Computed values

When CaFeNiSi₂ (100) (I-4m2) (9.7 Å thick layer) is calculated with HSE06 hybrid DFT (remark: doubtful), the WF is 3.95 eV.
We ran HSEsol on La₂PtPd₂ (100) (Immm) (12.4 Å thick layer) and found that its WF is 3.22 eV.
We ran DFT-LDA on LaCoGe₂ (001) (Cmcm) (10.5 Å thick layer) (remark: doubtful) and found that its WF is 3.99 eV.
When Mg₃La (0001) (P6₃/mmc) (10.5 Å thick layer) is calculated with vdW-DF-C09, the WF is 2.61 eV.
We ran r2SCAN meta-GGA on the (10-11) surface of Cu2SnP2 (P-3m1) (5.9 Å film) and found that its WF is 4.74 eV.
We ran r2SCAN+rVV10 on Hf₆C₃N₂O (100) (C2/m) (13.7 Å thick layer) and found that its WF is 2.50 eV.
We ran vdW-DF2 on TaNbWMo₃ (001) (P2₁/m) (8.5 Å thick layer) and found that its WF is 4.45 eV.
When SrScSb (100) (P4/nmm) (6.8 Å thick layer) is calculated with r2SCAN meta-GGA, the WF is 3.25 eV.
When Sc₃Sb₂S (11-20) (P-3m1) (7.8 Å thick layer) is calculated with HSEsol+SOC, the WF is 3.91 eV.
When the (001) surface of AgAsS (Pnma) (5.9 Å film) is calculated with DFT-LDA, the WF is 4.82 eV.
We ran DFT (PBEsol) on the (10-10) surface of CoPt5 (P-62m) (8.2 Å film) and found that its WF is 5.38 eV.
We ran DFT (PBEsol) on a (0001)-oriented slab of MgAg₃In₃ (ca. 11 Å thick, in the ordered crystal's own setting, outermost In sites occupied by Tl) (remark: doubtful) and found that its WF is 3.95 eV.
We ran vdW-DF-cx on a (001) film of IrSbAs (about 9 Å thick (on the ordered crystal's own axes), with Bi for the outermost As) and found that its WF is 4.39 eV.
We ran vdW-DF-cx on the (110) surface of Heusler ScPd2Al (Fm-3m) (6.7 Å film) and found that its WF is 3.80 eV.
We ran r2SCAN meta-GGA on SnCoGe (110) (F-43m) (6.2 Å thick layer) and found that its WF is 4.64 eV.
We ran DFT (PBEsol) on Zr₆SnBi₂ (10-10) (P-62m) (6.7 Å thick layer) and found that its WF is 3.76 eV.
When Ti₄CrGe₃ (101) (I4/mcm) (8.8 Å thick layer) is calculated with DFT (PBEsol), the WF is 3.99 eV.
We ran DFT (PBEsol) on the (100) surface of Lu2Au2In (P4/mbm) (7.7 Å film) and found that its WF is 3.76 eV.
We ran HSE06 hybrid DFT on Ba₃Sr (001) (Cmcm) (10.3 Å thick layer) and found that its WF is 2.40 eV.
We ran vdW-DF2 on ZrRhGe (010) (Pnma) (4.0 Å thick layer) and found that its WF is 4.35 eV.
When YAg₈ (110) (I4/mmm) (18.6 Å thick layer) is calculated with r2SCAN+D3(BJ), the WF is 4.15 eV.
We ran DFT-LDA on Au₅Cu₄Ga₂ (100) (C2/m) (8.6 Å thick layer) and found that its WF is 4.67 eV.
When ZrCuGe (001) (P4/nmm) (20.0 Å thick layer) is calculated with r2SCAN meta-GGA, the WF is 3.03 eV.
We ran HSE12 on ScAgCuIn (110) (F-43m) (11.5 Å thick layer) and found that its WF is 4.15 eV.
When Hf₃Zr₂Mn (100) (Cmmm) (9.7 Å thick layer) is calculated with DFT-LDA, the WF is 4.04 eV.
We ran r2SCAN+SOC on Y₆RuSb₂ (10-10) (P-62m) (21.1 Å thick layer) and found that its WF is 3.00 eV.
We ran r2SCAN+rVV10 on Pd₂Se₃ (0001) (R-3c) (10.9 Å thick layer) and found that its WF is 5.37 eV.
We ran rVV10 on a nanosheet of TaTe₅ (Cmcm) (1-layer) (remark: doubtful) and found that its WF is 4.31 eV.
We ran HISS on Mg₂La₃In (110) (P4/mmm) (11.0 Å thick layer) and found that its WF is 3.22 eV.
We ran r2SCAN+rVV10 on the (001) surface of TiV3 (Cmcm) (10.5 Å film) and found that its WF is 4.68 eV.
We ran HSE03 on Mg₃Pd₄Al₂ (10-10) (P-3m1) (11.3 Å thick layer) and found that its WF is 3.84 eV.
We ran HSEsol on Fe₅Si (010) (Cmmm) (11.8 Å thick layer) (remark: doubtful) and found that its WF is 5.02 eV.